Formula; System; Theory; Remark; Result
amorphous TiO2 with 4.1 OH per nm²; "reaction C4H12NSi* + H2O → C4H13NOSi + H* at a full inhibitor layer of bis(dimethylamino)dimethylsilane (bound by SiMe2(NMe2)2 + H* → SiC4H12N* + C2H7N; 2.0 per nm²), 1.46 nm² cell"; r2SCAN+rVV10; one patch of a glass that a learned potential made; final-state (FS) bond length of the new H–O bond 0.96 angstrom
SiOCH model surface of methylated a-SiO2 (2.8 Si-CH3/nm², 1.4 OH/nm²); reaction O-H* + benzaldehyde → O-(benzaldehyde·H)*, in-plane cell area 1.45 nm²; r2SCAN+rVV10; "one patch of a glass that a learned potential made; the slab may have a lower form"; "final-state (FS) bond length of the new H–O bond 0.96 angstrom; final-state (FS) bond length of the new C–O bond 1.44 angstrom"
β-Si3N4(0001) with 6.0 OH and 6.0 NH per nm², carrying the product of O-H* + Ru(EtCp)2 → O-Ru(EtCp)* + EtCpH; reaction Ru(EtCp)* + H2 → RuH(EtCp)* + H* (with that H on an atom that held the fragment), 1.50 nm² cell; r2SCAN+rVV10; the slab has a lower form; "final-state (FS) bond length of the new H–O bond 1.01 angstrom; final-state (FS) bond length of the new Ru–H bond 1.69 angstrom"
amorphous Al2O3 surface with an OH density of 7.2 nm⁻²; reaction pyrrole → NC4H4* + H* (by N-H scission), in-plane cell area 1.11 nm²; r2SCAN+rVV10; "one patch of a glass that a learned potential made; the slab has a lower form"; "final-state (FS) bond length of the new H–O bond 0.99 angstrom; final-state (FS) bond length of the new N–Al bond 2.17 angstrom"
amorphous HfO2 with 6.7 OH per nm²; "reaction C3H7Cl2Si* + H2O → C3H8Cl2OSi + H* at a full inhibitor layer of trichloro(propyl)silane (bound by Si(nPr)Cl3 + H* → SiC3H7Cl2* + HCl; 2.5 per nm²), 1.19 nm² cell"; r2SCAN+rVV10; "one patch of a glass that a learned potential made; other bonds change too"; final-state (FS) bond length of the new H–O bond 0.96 angstrom